Computed values

CsI6SbSn in P312 was studied in r2SCAN+rVV10, where its Vzz at the Sb nucleus equals -0.38 ×10²¹ V/m², its Sb quadrupolar asymmetry parameter ηQ equals 0.00, its magnitude of the Sb quadrupole coupling constant equals 4.93 MHz, its highest-frequency Sb NQR line equals 1.48 MHz, its Vzz at the I nucleus equals 30.4 ×10²¹ V/m² and its I quadrupolar asymmetry parameter ηQ equals 0.98.
Within r²SCAN, F7In2Tl in Cmmm is found to have an average Tl Bader charge of 0.92 e, an average In Bader charge of 2.24 e and an average F Bader charge of -0.77 e.
CrF8In2Ti in P-1 was studied in r2SCAN+U+rVV10, where its mean atomic volume equals 14.3 Å³/atom.
CoF6InNa in P-31c was studied in r2SCAN+U, where its occupation n_2p per F atom equals 5.6 and its VBM-referenced center of mass of the occupied F 2p partial DOS equals -3.57 eV.
Within HSE, Br8MnNa3Tl3 in R-3m is found to have a calculated energy gap of 3.52 eV.
Within r2SCAN+rVV10, titanium disulfide in R-3m (remark: elastically unstable) is found to have a C11 of 142 GPa, a C12 of 29.1 GPa, a C13 of 6.4 GPa, a C33 of 30.5 GPa, a C44 of -5.6 GPa and a C14 of 0.7 GPa.
Within r²SCAN, Au4In2Si in P21/m is found to have a formation energy from the elements of -0.09 eV per atom.
Within HSE, Ge5N2Sr6 in Pmmn is found to have a calculated energy gap of 0.00 eV.